Computed values

## TiHfGa4Ba8Te2O24 (space group C2/m)
DFT (r2SCAN) results
formation energy per atom: -2.64 eV/atom

## Al4CuBiAg2O12 (space group Immm)
DFT (r2SCAN) results
V/N: 9.7 Å3/atom